{"formula": "C9H23N3Si", "sg": "P-1", "xc": "r2SCAN+rVV10", "effective mass of electrons [m_0]": 1.10}
{"formula": "InGaSeS", "sg": "P3m1", "xc": "r2SCAN+rVV10", "heat of formation [eV per atom]": -0.64}
{"formula": "VW2Mo2", "sg": "C2/m", "xc": "r²SCAN", "DOS at E_F with SOC [per eV per atom]": 0.43}
{"formula": "Ti2NiZn3", "sg": "P6/mmm", "xc": "r²SCAN", "imaginary dielectric function ε_2 (interband only) at 0.5 eV": 50, "imaginary dielectric function ε_2 (interband only) at 0.75 eV": 42, "imaginary dielectric function ε_2 (interband only) at 1 eV": 38, "imaginary dielectric function ε_2 (interband only) at 1.25 eV": 33, "imaginary dielectric function ε_2 (interband only) at 1.5 eV": 29, "imaginary dielectric function ε_2 (interband only) at 2 eV": 20}
{"formula": "Cu2MnGaTe4", "sg": "I-42m", "xc": "r2SCAN+rVV10", "ω_p [eV]": 2.67, "v_F,rms [×10⁵ m/s]": 4.63, "resistivity–mean free path product (ρλ) [×10⁻¹⁶ Ω m²]": 35.8, "lowest plasma frequency ω_p [eV]": 2.66, "maximum Drude plasma frequency [eV]": 2.67, "resistivity–mean free path product along the best axis [×10⁻¹⁶ Ω m²]": 35.7}
{"formula": "CuVS3", "sg": "Pnma", "xc": "r²SCAN", "energy separation ΔE to the next valence band [eV]": 0.00}
{"formula": "Nb2NiSe4S2", "sg": "C2/m", "xc": "r2SCAN+rVV10", "minimum nickel–sulfur bond distance d_min [Å]": 2.19, "minimum nickel–selenium bond distance d_min [Å]": 2.32, "minimum niobium–sulfur bond distance d_min [Å]": 2.49, "minimum niobium–selenium bond distance d_min [Å]": 2.60}
{"formula": "K2NbI2Br4", "sg": "C2/m", "xc": "r2SCAN+rVV10 shifted to the HSE06 gap", "theoretical absorption onset energy minus bandgap [eV]": 0.12, "direct absorption onset at α = 10 μm⁻¹ [eV]": 2.70, "absorption coefficient at 589 nm from direct transitions [per μm]": 0.27, "photovoltaic efficiency limit of a 0.5 μm film from direct optical transitions [%]": 13.5}
{"formula": "MgAg2Zn10", "sg": "Fmmm", "xc": "r²SCAN", "CIELAB lightness L*": 91, "color coordinate a*": 0.00, "CIELAB b* (+ yellow, − blue)": 0.00, "C* value in CIELAB color space": 0.00}
{"formula": "La3Sc2Zn3", "sg": "Immm", "xc": "r²SCAN", "minimum scandium–zinc bond distance d_min [Å]": 2.81, "minimum lanthanum–zinc bond distance d_min [Å]": 3.19}
{"formula": "ThCoGa", "sg": "P-62m", "xc": "r²SCAN", "ε′(633 nm)": 0.76, "imaginary permittivity ε″ at 633 nm": 25}
{"formula": "BaSrPt2Sn4", "sg": "Amm2", "xc": "r²SCAN", "EFG tensor eigenvalue V_zz for Ba [×10²¹ V/m²]": -9.43, "asymmetry parameter of the electric field gradient at Ba": 0.91, "unsigned quadrupole coupling constant (QCC) of Ba [MHz]": 53.8, "highest Ba NQR frequency [MHz]": 30.4, "EFG tensor eigenvalue V_zz for Sr [×10²¹ V/m²]": -4.32, "asymmetry parameter of the electric field gradient at Sr": 0.97}